Calculated properties

At the PBE+D3(BJ) level, a two-dimensional (2D) nanosheet of ordered MoS0.5Se1.5 (Pmn2_1) (1-layer-thick film) (remark: doubtful) shows a valence band maximum below the vacuum level of 5.57 eV.

At the PBE+D3(BJ) level, a (001)-oriented slab of LiBr (~14 Å thick, outermost Li replaced by Ag) shows a valence band maximum below the vacuum level of 4.85 eV.

At the HSE06 hybrid DFT level, the ordered AlAs0.5Sb0.5(11-20) surface (R3m) (6.3 Å thick layer) shows a valence band maximum below the vacuum level of 5.49 eV.

According to r2SCAN meta-GGA, the diamond-cubic Ge(111) surface (Fd-3m) (9.8 Å layer with hydrogen surface passivation) has a valence band maximum below the vacuum level of 4.62 eV.